DFT results

With r2SCAN+rVV10, we obtain for HfSiF8 (P-4) a volume of 14.9 Å³/atom.

With r²SCAN, we obtain for Mg2SiO4 (P4122) a net moment of 0.00 μB/atom.

Calculations on Ba2Sb2Te5 (Pnnm) with r²SCAN yield a volume of 37.9 Å³/atom.

Calculations on monoclinic CoTeO₄ (P2₁/c, No. 14) with r²SCAN yield a density of 6.24 g/cm³, an energy above competing phases of 22 meV/atom and a cohesive energy of 4.20 eV/atom.

With r²SCAN, we obtain for V3Cr5Ag2 (P4mm) (remark: the magnetic order is undecided) a largest atomic moment of 2.44 μB, a magnetisation of 0.11 T and a size of the spin polarisation at Fermi level of 49 %.

With r2SCAN+U, we obtain for triclinic Fe₃₂O₃₅ (P1, No. 1) a calculated band gap of 0.47 eV.

Calculations on tetragonal Mn₂Be (I4/mcm, No. 140) with r²SCAN (remark: the magnetic order is undecided) yield a net moment of 0.00 μB/atom.

With HSE, we obtain for rhombohedral scandium(III) telluride (Sc₂Te₃) (R3̄c, No. 167) a calculated least direct gap of 1.16 eV.

With r²SCAN, we obtain for trigonal Ni₂HfZrS₆ (P312, No. 149) an energy of formation of -1.19 eV/atom.

Calculations on PbNi2HfO6 (R3) with r2SCAN+U yield a calculated least direct gap of 1.94 eV.

Calculations on a (201̄)-oriented monoclinic Fe₃ReO₈ surface (C2, No. 5) with r²SCAN yield a surface energy of 0.47 J/m2.

Calculations on monoclinic Cu₃MnO₄ (Cc, No. 9) with r2SCAN+U yield a density of 6.21 g/cm³ and an energy above competing phases of 111 meV/atom.

With r2SCAN+rVV10, we obtain for monoclinic ScSbF₆ (Pc, No. 7) a volume of 13.4 Å³/atom.

With r²SCAN, we obtain for Pt3RhO5 (P2/m) a largest atomic moment of 0.22 μB, a magnetisation of 0.00 T, a size of the spin polarisation at Fermi level of 3 % and a lead of parallel spins over the best other order of -7 meV per magnetic atom.

With r2SCAN+rVV10, we obtain for Pm3TlC (Pm-3m) a volume of 25.9 Å³/atom.

Calculations on a (011̄5)-oriented rhombohedral Mn₂Co₂Si surface (R3̄m, No. 166) with r²SCAN yield a surface energy of 2.09 J/m2.

With HSE, we obtain for rhombohedral MgScHfTiO₆ (R3, No. 146) a calculated least direct gap of 2.54 eV.

With r²SCAN, we obtain for tetragonal Cs₄RbAu₅ (P4/mmm, No. 123) a density of 6.99 g/cm³, an energy above competing phases of 8 meV/atom and a cohesive energy of 2.40 eV/atom.

Calculations on trigonal MgScCl₄ (P3m1, No. 156) with r2SCAN+rVV10 (remark: the magnetic order is undecided) yield a largest atomic moment of 0.52 μB, a magnetisation of 0.09 T and a lead of parallel spins over the best other order of 0.0 meV per magnetic atom.

Calculations on tetragonal AuSiNS (I4/mmm, No. 139) with r2SCAN+rVV10 yield a net moment of 0.00 μB/atom.

With r2SCAN+rVV10, we obtain for monoclinic Zr₂WSe₇ (P2₁/m, No. 11) a net moment of 0.00 μB/atom.

With r²SCAN, we obtain for tetragonal lithium tetraborate (Li₂B₄O₇) (I4₁cd, No. 110) a net moment of 0.00 μB/atom.

Calculations on the (211) surface of Y2Rh3AuHg2 (Pmmm) with r2SCAN+rVV10 yield a surface energy of 1.52 J/m2.

With r2SCAN+rVV10, we obtain for Ru2O3(SO3) (P21) an energy of formation of -1.10 eV/atom.

With r2SCAN+U, we obtain for a (101̄7)-oriented rhombohedral Ni₂InRuO₆ surface (R3, No. 146) (remark: may be polar) a surface energy of 1.34 J/m2.

With r²SCAN, we obtain for tetragonal Mn₄AlSnGe (P4/nmm, No. 129) a density of 6.64 g/cm³, an energy above competing phases of 65 meV/atom, a cohesive energy of 3.50 eV/atom and a states at Fermi level of 0.46 per eV per atom.

Calculations on CsFeO2 (P21) with r2SCAN+U yield a net moment of 0.00 μB/atom.

With r²SCAN, we obtain for orthorhombic Y₂Cu₅Bi (Amm2, No. 38) a volume of 19.3 Å³/atom.

With r²SCAN, we obtain for rhombohedral Y₂ScO₃N (R3m, No. 160) a volume of 14.8 Å³/atom.

Calculations on orthorhombic NbMnP (Pnma, No. 62) with r²SCAN yield a net moment of 0.00 μB/atom.

Calculations on hexagonal HfMn₆Ge₆ (P6/mmm, No. 191) with r²SCAN yield a net moment of 0.00 μB/atom.

Calculations on monoclinic Cu2SiS3 (Cc) with r²SCAN yield a net moment of 0.00 μB/atom.